DFT results

Within GGA-PBEsol, P at the Σ9 (221)[1-10] symmetric tilt grain boundary in fcc Ir (1.13 solute atoms per nm²) (remark: the same calculation in r2SCAN missed its lab check) is found to have a segregation energy from its most stable site in bulk Ir (negative if bound) (most stable site) of -2.01 eV.